First-principles data

When amorphous Zn76Sn18Ga6 oxide is calculated with r2SCAN+rVV10 (remark: a learned potential made the glass), the average BEC of Ga is 2.93 e, the average BEC of O is -2.07 e, the average BEC of Sn is 3.90 e and the average BEC of Zn is 2.13 e. When amorphous Sb34As13Se53 is calculated with r2SCAN+rVV10 (remark: a learned potential made the glass), the average BEC of As is 0.51 e, the average BEC of Sb is 2.90 e and the average BEC of Se is -1.98 e. We ran r2SCAN+rVV10 on a-Si0.5La0.39Zr0.11O1.31N0.33 (remark: a learned potential made the glass) and found that its average BEC of La is 4.08 e, its average BEC of N is -2.51 e, its average BEC of O is -2.17 e, its average BEC of Si is 3.20 e and its average BEC of Zr is 4.49 e. When amorphous Sb33Sn15Se52 is calculated with r2SCAN+rVV10 (remark: a learned potential made the glass), the average BEC of Sb is 2.71 e, the average BEC of Se is -2.65 e and the average BEC of Sn is 3.22 e. We ran r2SCAN+rVV10 on a-TiO2-HfO2-ZrO2-Nb2O5 (32.8 mol% HfO2, 20.1 mol% ZrO2 and 5.8 mol% Nb2O5, balance TiO2) (remark: a learned potential made the glass) and found that its average BEC of Hf is 5.28 e, its average BEC of Nb is 6.05 e, its average BEC of O is -2.54 e, its average BEC of Ti is 4.94 e and its average BEC of Zr is 5.31 e. When amorphous Sn51Zn35In14 oxide is calculated with r2SCAN+rVV10 (remark: a learned potential made the glass), the average BEC of In is 3.32 e, the average BEC of O is -2.08 e, the average BEC of Sn is 4.01 e and the average BEC of Zn is 2.20 e. We ran r2SCAN+rVV10 on amorphous In54Sn25Zn21 oxide (remark: a learned potential made the glass) and found that its average BEC of In is 3.30 e, its average BEC of O is -2.13 e, its average BEC of Sn is 4.02 e and its average BEC of Zn is 2.17 e. We ran r2SCAN+rVV10 on a-Nb2O5-GeO2-ZrO2 (21.9 mol% GeO2 and 21.9 mol% ZrO2, balance Nb2O5) (remark: a learned potential made the glass) and found that its average BEC of Ge is 3.93 e, its average BEC of Nb is 6.02 e, its average BEC of O is -2.40 e and its average BEC of Zr is 5.53 e.